Calculated properties

DFT-HSE06 gives LiRbH2BrCl3 in P1 an E_mix (ref. RbLiH2Cl4 and RbLiH2Br4, both I222) of -5.721 meV atom⁻¹.